DFT results

| crystal | space group | functional | remark | result |
|---|---|---|---|---|
| As2Cs5Sb2V2 | C2/m | r2SCAN+rVV10 | the magnetic order is undecided | max. atomic moment 1.69 Bohr magnetons; μ0M 0.09 T; energetic preference for ferromagnetism over the lowest-lying alternative ordering 1 meV per magnetic atom |
| O6Pb2WZn | Cm | HSE | - | calculated minimum direct energy gap 4.02 eV |
| B4EuTc | Cmmm | r²SCAN | - | bulk modulus B 200 GPa |
| MgCd2In2 | I4/mmm | r²SCAN | - | E_form 0.0 eV atom⁻¹ |
| MnNiO4V | Imma | r²SCAN | - | magnetic moment per atom 0.6 μB/atom |
| Cl4SeSr3 | P21/m | GGA-PBE | - | calculated minimum direct energy gap 3.68 eV |
| Mn2Ir4ZnGa | P4/mmm | r²SCAN | - | V/N 14 Å³ per atom |
| Ti3Ru3AlGe2 | P-62m | r²SCAN | - | V/N 15 Å³ per atom |
| B8Fe4Ti | Imm2 | r²SCAN | - | E_form -0.3 eV atom⁻¹ |
| F18Li3Ni4 | P1 | r2SCAN+U | - | E_form -2.0 eV atom⁻¹ |
| SrZn5P4 | I-4m2 | LAK | - | ρ 4.52 g/cc; energy relative to competing phases 85 meV per atom |
| B3FH12Sr2 | Cmcm | r²SCAN | - | ρ 2.04 g/cc; cohesion energy 3.55 eV atom⁻¹ |
| Al2Hf5S12 | P-3m1 | HSE | - | calculated electronic band gap 1.5 eV |
| Co6H | C2/m | r²SCAN | - | E_form 0.1 eV atom⁻¹ |
| CrMoO4 | C2/m | GGA-PBE | - | E_form -2.0 eV atom⁻¹ |
| GeHMnNd | P4/nmm | r²SCAN | - | V/N 17 Å³ per atom |